Computed values

HSE06 run on missing O atom near the interface of a SiO2 film on Ge(001), 0.4 Å from interface 2 into the Ge, bonded to 2 Ge atoms (remark: one site in one model; a metastable level; this method missed its lab check) finished: vertical charge transition level above the Ge VBM (charge -1 → -2) = 0.86 eV, ionic relaxation energy in charge state -2 after a vertical transition from charge state -1 = 0.39 eV, vertical charge transition level above the Ge VBM (charge -2 → -1) = 0.14 eV, ionic relaxation energy in charge state -1 after a vertical transition from charge state -2 = 0.32 eV, ΔQ = (Σ m_i ΔR_i²)^½ between charge states -1 and -2 = 4.5 amu^½ Å